Simulation summary

Within DFT-PBEsol, Zr3Ag3Hg2 in Pmm2 is found to have an a of 4.956 Å, a b of 5.871 Å, a lattice parameter c of 5.351 Å, a density of 10.65 g/cm3, a nearest-neighbor distance averaged over all atoms of 2.901 Å and a minimum first-shell distance around Ag of 2.850 Å.